Compound	Case	Theory	Shortest bond length N-Ti [Å]	Longest bond length N-Ti [Å]	Bond length N-Al (to the adsorbate) [Å]
bare (100) face of TiN	surface N atom (bonded to 5 Ti, and to Al of the adsorbate; 0.1 Å above the adsorbate-free surface's top heavy atom) beside intact adsorbed AlMe2Cl, coverage 0.86 × 10¹⁴ cm⁻²	r²SCAN+rVV10	2.19	2.21	1.92